At the ωB97M-V/SMD//B3LYP-D4 level, the Si(OH)3-Si(OH)3/HF2⁻ etch reaction (silicon cluster model, Si-Si bond breaking, aqueous) (3 additional explicit water molecules, 1 M etchant, associative mechanism) (remark: this method missed its lab check; the change with temperature is unreliable) shows a Gibbs free energy barrier at 80 °C (largest rise from the reactants or any preceding minimum) of 78.4 kJ mol⁻¹ and a per-bond log10 TST rate (rate in s⁻¹) for 1 M etchant at T = 80 °C of 1.3.
According to ωB97M-V/SMD//B3LYP-D4, Ge–O bond cleavage in GeH(SiH3)2-OH (a cluster model of SiGe) by H2O2 in aqueous solution with the reagent's O–O bond left intact (direct mechanism with no adduct intermediate, 3 additional explicit waters, etchant concentration 1 mol/L) (remark: this method missed its lab check; the change with temperature is unreliable) has a Gibbs free energy barrier at 80 °C (largest rise from the reactants or any preceding minimum) of 98.7 kJ mol⁻¹ and a per-bond log10 TST rate (rate in s⁻¹) for 1 M etchant at T = 80 °C of -1.7.
According to ωB97M-V/SMD//B3LYP-D4, the aqueous cleavage of the Ge-O bond of Ge(OH)3-OSiH3 (a cluster model of SiGe's oxide) by HF (4 further explicit waters, etchant at 1 mol/L, associative path) (remark: this method missed its lab check; the change with temperature is unreliable) has a Gibbs free energy barrier at 80 °C (largest rise from the reactants or any preceding minimum) of 50.9 kJ mol⁻¹ and a per-bond log10 TST rate (rate in s⁻¹) for 1 M etchant at T = 80 °C of 5.3.
According to ωB97M-V/SMD//B3LYP-D4, aqueous-phase rupture of the Ge–Si linkage in GeH(OH)2-SiH3, a cluster mimicking SiGe, by OH⁻ in the presence of N(CH3)4⁺ (reactants plus 3 explicit H2O, preformed etchant complex conc. 1 M, associative mechanism) (remark: this method missed its lab check; the change with temperature is unreliable; ωB97M-V's barriers for Ge and SiGe are far above those from measured etch rates) has a Gibbs free energy barrier at 80 °C (largest rise from the reactants or any preceding minimum) of 82.4 kJ mol⁻¹ and a decadic logarithm of the Eyring–Polanyi rate per bond in s⁻¹ at 80 °C with the pre-formed etchant complex at 1 mol dm⁻³ of 0.7.
According to ωB97M-V/SMD//B3LYP-D4, the aqueous cleavage of the In-O bond of InF2(H2O)-OIn(OH)2(H2O) (a cluster model of In2O3) by OH⁻ (3 further explicit waters, etchant at 1 mol/L, hydrolysis) (remark: this method missed its lab check; the change with temperature is unreliable; the metal has fewer neighbors than in many solids, so may react far more easily than its film; the metal may hold too few waters; ωB97M-V's barriers on metals are below measured ones; forms with a further bridge, which can be much lower, were left out) has a Gibbs free energy barrier at 80 °C (largest rise from the reactants or any preceding minimum) of 32.1 kJ mol⁻¹ and a per-bond log10 TST rate (rate in s⁻¹) for 1 M etchant at T = 80 °C of 8.1.
According to ωB97M-V/SMD//B3LYP-D4, the aqueous cleavage of the Al-N bond of AlCl2(H2O)-NHAl(OH)2(H2O) (a cluster model of AlN) by water (3 further explicit waters, in pure water, hydrolysis) (remark: this method missed its lab check; the change with temperature is unreliable; the metal has fewer neighbors than in many solids, so may react far more easily than its film; the metal may hold too few waters; ωB97M-V's barriers on metals are below measured ones; forms with a further bridge, which can be much lower, were left out) has a Gibbs free energy barrier at 80 °C (largest rise from the reactants or any preceding minimum) of 62.2 kJ mol⁻¹, a log10 of the Eyring rate constant per bond (s⁻¹) in pure water at 80 °C of 3.7, a Gibbs free energy barrier at 160 °C (largest rise from the reactants or any preceding minimum) of 65.0 kJ mol⁻¹ and a log10 of the Eyring rate constant per bond (s⁻¹) in pure water at 160 °C of 5.1.
At the ωB97M-V/SMD//B3LYP-D4 level, the aqueous-phase F⁻ + SiH3-SiH3 step cleaving the Si-Si bond (cluster representation of silicon) (6 additional explicit water molecules, 1 M etchant, associative mechanism) (remark: this method missed its lab check; the change with temperature is unreliable; rough, as its top isn't a saddle) shows a Gibbs free energy barrier at 80 °C (largest rise from the reactants or any preceding minimum) of 87.6 kJ mol⁻¹ and a per-bond log10 TST rate (rate in s⁻¹) for 1 M etchant at T = 80 °C of -0.1.
According to ωB97M-V/SMD//B3LYP-D4, the aqueous oxidation of the Si-H bond of Si(SiH3)2(OH)-H (a cluster model of silicon) by H2O2 with NH3 (3 more explicit waters, c(etchant) = 1 mol/L, etchant preassembled, oxidation in multiple steps) (remark: this method missed its lab check; the change with temperature is unreliable) has a Gibbs free energy barrier at 80 °C (largest rise from the reactants or any preceding minimum) of 110.7 kJ mol⁻¹ and a decadic logarithm of the Eyring–Polanyi rate per bond in s⁻¹ at 80 °C with the pre-formed etchant complex at 1 mol dm⁻³ of -3.5.
According to ωB97M-V/SMD//B3LYP-D4, OH⁻-induced Ge–Ge cleavage of Ge(GeH3)(OH)F-GeH3 in water (cluster model for Ge) (3 additional explicit water molecules, 1 M etchant, associative mechanism) (remark: this method missed its lab check; the change with temperature is unreliable; ωB97M-V's barriers for Ge and SiGe are far above those from measured etch rates) has a Gibbs free energy barrier at 80 °C (largest rise from the reactants or any preceding minimum) of 80.3 kJ mol⁻¹ and a per-bond log10 TST rate (rate in s⁻¹) for 1 M etchant at T = 80 °C of 1.0.
At the ωB97M-V/SMD//B3LYP-D4 level, the aqueous cleavage of the Si-N bond of Si(OSiH3)2(NH2)-NHSiH3 (a cluster model of silicon oxynitride) by H2PO4⁻ (3 further explicit waters, etchant at 1 mol/L, associative path) (remark: this method missed its lab check; the change with temperature is unreliable; probably overstates the barrier, as another protonated group would leave first; ωB97M-V's Si-N barriers are far below those from measured etch rates) shows a Gibbs free energy barrier at 80 °C (largest rise from the reactants or any preceding minimum) of 52.4 kJ mol⁻¹, a per-bond log10 TST rate (rate in s⁻¹) for 1 M etchant at T = 80 °C of 5.1, a Gibbs free energy barrier at 160 °C (largest rise from the reactants or any preceding minimum) of 69.8 kJ mol⁻¹ and a per-bond log10 TST rate (rate in s⁻¹) for 1 M etchant at T = 160 °C of 4.5.
According to ωB97M-V/SMD//B3LYP-D4, the Si–N bond-breaking reaction between H2PO4⁻ and a cluster mimicking silicon nitride (Si(NHSiH3)2(NH2)-NH2) under aqueous conditions (3 additional explicit water molecules, 1 M etchant, associative mechanism) (remark: this method missed its lab check; the change with temperature is unreliable; ωB97M-V's Si-N barriers are far below those from measured etch rates) has a Gibbs free energy barrier at 80 °C (largest rise from the reactants or any preceding minimum) of 44.0 kJ mol⁻¹, a per-bond log10 TST rate (rate in s⁻¹) for 1 M etchant at T = 80 °C of 6.4, a Gibbs free energy barrier at 160 °C (largest rise from the reactants or any preceding minimum) of 59.6 kJ mol⁻¹ and a per-bond log10 TST rate (rate in s⁻¹) for 1 M etchant at T = 160 °C of 5.8.
According to ωB97M-V/SMD//B3LYP-D4, the Si(OH)F-Si bond along an edge of a ten-atom silicon cage with H caps, as on Si(100), under aqueous H2O2/HF oxidation (3 more explicit waters, c(etchant) = 1 mol/L, etchant preassembled, oxidation in multiple steps) (remark: this method missed its lab check; the change with temperature is unreliable) has a Gibbs free energy barrier at 80 °C (largest rise from the reactants or any preceding minimum) of 74.7 kJ mol⁻¹ and a decadic logarithm of the Eyring–Polanyi rate per bond in s⁻¹ at 80 °C with the pre-formed etchant complex at 1 mol dm⁻³ of 1.8.